First-principles data

compound, space group, system, theory, result
HfP2O6ClF, P3m1, -, SCAN+rVV10, ΔHf -2.85 eV/atom
Zr2MnPt9, P4/mmm, "neutral Zr-on-Pt antisite (site 1 of 4), simulation box of 24 atoms", PBEsol+DMFT, max. long-lived d moment (PM state) 3.908 Bohr magnetons; largest instantaneous d-electron local moment 4.008 Bohr magnetons